diamond cubic Si (space group Fd-3m), B on Si's site next to interstitial Ni, in its lowest form at each charge by DD-r²SCAN → (-/0) defect level above the top of the valence band 0.33 eV, pressure coefficient of ε(0/-1) − EV -13 meV/GPa, pressure coefficient of the depth of the (0/-1) charge transition level below the conduction band edge -4 meV/GPa
ferroelectric orthorhombic hafnium oxide, N_O defect, site 4a, local environment Hf: 3, O: 1, mean bond length at the site 2.21 Å by DD-RSH-CAM (remark: a charge may not be stable; this method missed its lab check) → (2+/3+) defect level above the top of the valence band 2.21 eV, (2+/3+) defect level below the bottom of the conduction band 4.89 eV, (+/2+) defect level above the top of the valence band 2.44 eV, (+/2+) defect level below the bottom of the conduction band 4.66 eV, (0/+) defect level above the top of the valence band 2.45 eV, (0/+) defect level below the bottom of the conduction band 4.66 eV
zinc-blende AlP (space group F-43m), interstitial W by DD-RSH-CAM (remark: a lower state may be missing; spin-orbit coupling matters here, and is left out; less sure for a partly filled d or f shell; a charge may not be stable; this method missed its lab check) → (2+/3+) defect level above the top of the valence band 0.28 eV, (2+/3+) defect level below the bottom of the conduction band 2.21 eV
vacancy of S beside a vacancy of S in the same plane in free-standing monolayer WSSe (Janus 2H) by HSE06 (remark: depends on the cell's size; such values missed their lab check) → (0/+) defect level above the top of the valence band -0.19 eV, (0/+) defect level below the bottom of the conduction band 2.43 eV, absolute (+1/0) transition level (vacuum level = 0) -6.01 eV